Computed values

With the RPA on formation and cohesion (on r2SCAN's orbitals), we obtain for Ag3RuS8 in P1 a RPA cohesive energy of 3.05 eV atom⁻¹ and an ACFDT-RPA formation energy of 0.01 eV atom⁻¹.